Computed values

At the PBEsol ΔSCF on HSE06 geometries level, an N atom (bonded to 3 Si at 1.72 to 1.80 Å; 3.5 Å from the defect's centre; 0.4 Å into the amorphous SiO2 from the interface) at a Si dangling bond (backed by three Si) (charge 0; spin moment 1 μB; 1.4 Å into the Si from the interface) in a stack of crystalline Si(001) with a nitrided SiO2 overlayer (remark: atoms' shifts narrowly missed their lab check; one small model of the interface; the mean of any spin-split line) shows a N 1s binding energy shift with respect to the same atom without the defect of -0.03 eV.
At the r2SCAN ΔSCF level, a titanium atom occupying a boron lattice site in cubic BN (charge +1, atom: N with 4 B at 1.57 Å, 3.0 Å from the defect) (remark: such values missed their lab check) shows a N 1s core-level shift (CLS) referenced to the ideal bulk crystal of 0.69 eV, an initial-state N 1s binding-energy shift with respect to the pristine crystal of 0.76 eV and a final-state term of the N 1s CLS (referenced to the defect-free bulk) of -0.07 eV.
At the r2SCAN ΔSCF level, an yttrium atom occupying a silicon lattice site in β-Si3N4 in No. 176 (charge -1, atom: N with 2 Si at 1.65 Å and 1 Y at 2.10 Å, 2.1 Å from the defect) (remark: such values missed their lab check) shows a N 1s core-level shift relative to the same site in the perfect crystal of -2.10 eV, a N 1s core-level binding energy shift relative to the average over N sites in the perfect crystal of -2.00 eV, an initial-state N 1s binding-energy shift with respect to the corresponding site in the pristine crystal of -2.00 eV and a screening contribution to the N 1s binding-energy shift with respect to the corresponding site in the pristine crystal of -0.10 eV.
According to r2SCAN ΔSCF on r2SCAN+rVV10 geometries, an N atom (bonded to 3 H, and to Al of the surface) of intact adsorbed NH3 on bare NiAl(110) (coverage 1.08 per nm²) (remark: not checked against measurements) has an EB(N 1s) + Φ(adsorbate-free surface) − EB(N 1s of N bonded to 3 H in gas-phase NH3) of -0.07 eV, a N 1s BE shift due to initial-state effects, relative to N with bonds to 3 H in NH3 vapor, with the adsorbate-free surface's WF added of 3.12 eV and a final-state (FS) term of the N 1s CLS (ref. N bound to 3 H in NH3 gas, adsorbate-free surface WF added) of -3.19 eV.